First-principles data

- Mg2Cd2HgTe5 [R3m], -1.2% biaxial strain in the (0001) plane: PBEsol energy relative to the unstrained cell 2.135 meV/atom, mean in-plane stress, positive in tension -0.848 GPa
- tetragonal Pd7Ti [I4/mmm], +2.4% (100) biaxial strain, out-of-plane dimension fixed: EAM (force field) energy relative to the unstrained cell 17.29 meV/atom, mean in-plane stress, positive in tension 7.119 GPa
- trigonal GaScYN3 [P3m1], +1.5% [1-100] uniaxial strain: PBEsol energy relative to the unstrained cell 1.357 meV/atom, uniaxial stress, positive in tension 2.389 GPa
- hexagonal Te2Se [P6_3mc], +1% [1-100] uniaxial strain: rVV10 energy relative to the unstrained cell 0.424 meV/atom, uniaxial stress, positive in tension 0.430 GPa
- rhombohedral Sc4Ba3O9 [R-3], biaxially strained by +4.5% in the (11-20) plane: PET-MAD-S 1.6 (machine-learned potential) energy relative to the unstrained cell 43.49 meV/atom, mean in-plane stress, positive in tension 9.994 GPa
- antifluorite K2Te, +3% [001] uniaxial strain: SCAN energy relative to the unstrained cell 1.680 meV/atom, uniaxial stress, positive in tension 0.550 GPa
- stannite ZnCu2GeTe4, +1.5% uniaxial deformation along [100], cell otherwise fixed: r²SCAN energy relative to the unstrained cell 1.441 meV/atom, uniaxial stress, positive in tension 1.115 GPa
- B3 MgSe, +2.4% (111) biaxial strain, out-of-plane dimension fixed: PBEsol+D3(BJ) energy relative to the unstrained cell 10.07 meV/atom, mean in-plane stress, positive in tension 2.575 GPa
- orthorhombic PdLa2Si3 [Pmm2], +3% (001) biaxial strain, out-of-plane dimension fixed: PET-MAD-S 1.6 (machine-learned potential) energy relative to the unstrained cell 18.15 meV/atom, mean in-plane stress, positive in tension 4.172 GPa
- monoclinic ordered Ge0.625Si0.375 [Cm], biaxially strained by +2% in the (010) plane: r²SCAN energy relative to the unstrained cell 10.05 meV/atom, mean in-plane stress, positive in tension 3.606 GPa
- 4H-Ag [P6_3/mmc], +2.4% [11-20] uniaxial strain: MACE-MPA-0 (machine-learned potential) energy relative to the unstrained cell 1.947 meV/atom, uniaxial stress, positive in tension 1.312 GPa
- trigonal AlGa2P3 [P3m1], +2% (0001) biaxial strain, out-of-plane dimension fixed: PBEsol energy relative to the unstrained cell 9.766 meV/atom, mean in-plane stress, positive in tension 3.922 GPa
- rutile GeO2, biaxially strained by +1% in the (110) plane: PBEsol energy relative to the unstrained cell 3.606 meV/atom, mean in-plane stress, positive in tension 6.134 GPa
- monoclinic SnSi4Ge2C [Cm], -4.5% (001) biaxial strain, out-of-plane dimension fixed: PET-OMat-S (machine-learned potential) energy relative to the unstrained cell 51.73 meV/atom, mean in-plane stress, positive in tension -10.25 GPa
- hexagonal SrHOI [P6_3mc], biaxially strained by -3% in the (0001) plane: LDA energy relative to the unstrained cell 11.75 meV/atom, mean in-plane stress, positive in tension -2.995 GPa
- perovskite ScGdO3, +2% [100] uniaxial strain: SevenNet-l3i5 (machine-learned potential) energy relative to the unstrained cell 3.332 meV/atom, uniaxial stress, positive in tension 4.187 GPa
- BaSr2CaSe4 [P2/m], -1% uniaxial strain along [100]: AM05 energy relative to the unstrained cell 0.599 meV/atom, uniaxial stress, positive in tension -0.582 GPa
- MgCdS2 [P3m1], -1% uniaxial strain along [1-100]: CHGNet 0.3.0+D3(BJ) (machine-learned potential) energy relative to the unstrained cell 0.181 meV/atom, uniaxial stress, positive in tension -0.193 GPa
- rhombohedral Sb2Te3, applied [1-100]–[11-20] shear of +2.4%: HSE06+D3(BJ) energy relative to the unstrained cell 2.522 meV/atom, shear stress 1.015 GPa
- triclinic ordered Mg0.5Hg0.5SnAs1.5P0.5 [P1], biaxially strained by +2.25% in the (001) plane: LDA energy relative to the unstrained cell 5.777 meV/atom, mean in-plane stress, positive in tension 1.539 GPa
- galena (PbS) [Fm-3m], +1% uniaxial strain along [110], other dimensions held: r²SCAN energy relative to the unstrained cell 0.801 meV/atom, uniaxial stress, positive in tension 0.957 GPa
- rhombohedral ordered BeS0.2Te0.8 [R3m], biaxially strained by +2% in the (10-10) plane: PBEsol energy relative to the unstrained cell 6.952 meV/atom, mean in-plane stress, positive in tension 2.652 GPa
- trigonal GeSi2 [P-3m1], +1% (0001) biaxial strain, out-of-plane dimension fixed: MACE-MPA-0 (machine-learned potential) energy relative to the unstrained cell 2.585 meV/atom, mean in-plane stress, positive in tension 1.903 GPa
- GdCuO2 [P63/mmc], -3% biaxial strain in the (0001) plane, other dimensions held: PBEsol (remark: doubtful) energy relative to the unstrained cell 23.42 meV/atom